Within r2SCAN+rVV10, the band of the O-H stretch of OH bonded to Hf and Zr (one mode per cell) at the reacting site after the step Zr-O-H* + Hf(NMe2)4 → Zr-O-Hf(NMe2)3* + HNMe2 (earlier: ZrCl4 binds at O-H and loses Cl as HCl, then H2O replaces the grafted group's Cl with OH, releasing HCl (three times)) on α-cristobalite SiO2(101) with 4.9 single silanols per nm² (1.6 nm² cell) (remark: not checked against measurements; the product may have lower forms) is found to have an IR intensity per cell with the field normal to the surface of 1.1 km/mol.
The band of the wag of SiH2 bonded to two Si (one mode per cell) at the reacting site after the step Si2H6(g) → Si2H5* + H* (at two neighbouring top atoms (bare Si and bare Si)) on otherwise hydrogen-covered silicon (111) face (1.2 nm² cell) was studied in r2SCAN+rVV10 (remark: not checked against measurements; the product may have lower forms), where its IR intensity per cell with the field normal to the surface equals 67 km/mol.
The band of the Si-C stretch of CH3 bonded to Si (mixed with the symmetric Si-N stretch of NH bonded to two Si; one mode per cell) at the reacting site after the step N-H* + SiMe3Cl → N-SiMe3* + HCl on β-Si3N4(0001) functionalized with NH2 at 6.0/nm² and NH at 6.0/nm² (1.5 nm² cell) was studied in rev-vdW-DF2 (remark: not checked against measurements; the product may have lower forms; less sure, as it couples to atoms that were held), where its IR intensity per cell with the field normal to the surface equals 4.0 km/mol.
The band of the Hf-O stretch of O bonded to Hf and Mo (mixed with the antisymmetric Hf-N stretch of NH bonded to two Hf and Mo; the higher in wavenumber of 2 such; one mode per cell) at the reacting site after the step N-H* + MoO2Cl2 → N-MoO2Cl* + HCl on monoclinic HfO2(001) after amination, bearing bridging NH2 at 3.8 nm⁻² and bridging OH at 3.8 nm⁻² (1.1 nm² cell) was studied in GGA-PBEsol (remark: not checked against measurements; the product may have lower forms; less sure, as it couples to atoms that were held), where its IR intensity per cell with the field normal to the surface equals 0.0 km/mol.
The band of the C-H stretch of CH bonded to two C and O (one mode per cell) at the reacting site after the step AlMe2(OiPr) → AlMe(OiPr)* + Me* on Ru(0001) (clean) (1.0 nm² cell) was studied in GGA-PBEsol (remark: not checked against measurements; the product may have lower forms), where its IR intensity per cell with the field normal to the surface equals 3.1 km/mol.
The band of the Ga-O stretch of O bonded to Ga and Si (one mode per cell) at the reacting site after the step O-SiH2(NEt2)* + H2O → O-SiH2(OH)* + HNEt2 (earlier: SiH2(NEt2)2 binds at O-H and loses NEt2 as HNEt2) on amorphous InGaZnO4 with 6.9 OH per nm² (1.2 nm² cell) was studied in r2SCAN+rVV10 (remark: not checked against measurements; one small patch, and a learned potential made the glass; the product may have lower forms), where its IR intensity per cell with the field normal to the surface equals 5.3 km/mol.